Computed values

r2SCAN predicts that Ca2IrCu3Ga4 (P-4m2) has an average QTAIM charge of Ca of 1.40 e, an average QTAIM charge of Ir of -1.16 e, an average QTAIM charge of Cu of -0.47 e and an average QTAIM charge of Ga of -0.06 e.

r²SCAN+rVV10 gives SnCl₄·3H₂O (P2₁/c, #14) an electron effective mass along the b axis of 0.77 mₑ, a me* at 10° from [10−1] of 1.0 mₑ and a me* at 24° from [101] of 1.2 mₑ.

r2SCAN predicts that IrNaIO₆ (P312, #149) has a number of electrons in occupied 5d states per Ir atom of 6.6, an Ir 5d-band center vs. VBM (occupied states) of -3.54 eV, a number of electrons in occupied 5p states per I atom of 1.6, an I 5p-band center vs. VBM (occupied states) of -7.61 eV, a number of electrons in occupied 2p states per O atom of 4.8 and an O 2p-band center vs. VBM (occupied states) of -4.08 eV.

r2SCAN predicts that Zn₈Au₂Co (Immm, #71) has a mean atomic volume of 14.6 Å³ per atom.

r²SCAN+U predicts that perovskite KCoF3 (Pm-3m) has a bulk modulus K of 82 GPa. Experiment gives it a bulk modulus of 77.3 GPa (cubic perovskite, 298 K, adiabatic, from single-crystal elastic constants, ultrasonic pulse).

r2SCAN predicts that Pt3Ag (P4/mmm) has a density of states at the Fermi level of 1.00 per eV per atom.

r²SCAN+rVV10 predicts that Ag₃Tb₂RbTe₅ (Cmcm, #63) has a ΔEf of -1.04 eV per atom.

r2SCAN predicts that InCo₂Sm (Pmma, #51) has an electric field gradient Vzz at In of 4.37 ×10²¹ V/m², a η of the EFG at In of 0.19, an In quadrupolar coupling magnitude of 81.6 MHz and a maximum indium nuclear quadrupole resonance (NQR) frequency of 13.6 MHz.

r2SCAN gives Pb₃Pt₂RhLaCa₂ (Amm2, #38) a number of electrons in occupied 5d states per La atom of 2.1, an occupied La 5d band centre relative to EF of -2.76 eV, a number of electrons in occupied 4f states per La atom of 0.2, an occupied La 4f band centre relative to EF of -2.01 eV, a number of electrons in occupied 4d states per Rh atom of 8.5 and an occupied Rh 4d band centre relative to EF of -2.14 eV.

r²SCAN+U+rVV10 predicts that ZnCr2F12 (P-1) has a Cr quadrupolar coupling magnitude of 37.8 MHz and a maximum chromium nuclear quadrupole resonance (NQR) frequency of 19.6 MHz.

r2SCAN predicts that CsHS₂O₇ (P-1, #2) has a hole effective mass along the a axis of 4.8 mₑ.

r2SCAN predicts that Ga₄AuPtY₂ (Amm2, #38) (remark: metallic, and in good metals electrons carry most of the heat) has a Pugh ratio (K/G) of 1.75, a longitudinal speed of sound of 4.56 km/s, a shear sound velocity of 2.59 km/s, an average speed of sound of 2.88 km/s, a Debye temperature (ΘD) of 324 K and a κph,min of 0.77 W m⁻¹ K⁻¹.

r2SCAN predicts that NbTlLiF₆ (P-31c, #163) has a magnetic moment per atom of 0.11 μ_B/atom.

r²SCAN+rVV10 gives Ba2MnGaSe5 (Cmc21) a ΔEf of -1.46 eV per atom.

r2SCAN gives LaBa₂TlF₈ (I-4m2, #119) a mean atomic volume of 19.1 Å³ per atom.

r2SCAN gives InMnPd₂ (Fm-3m, #225) a logarithmic volume derivative of the magnetic moment of 0.25 and a bulk modulus −V(∂P/∂V) of 136 GPa.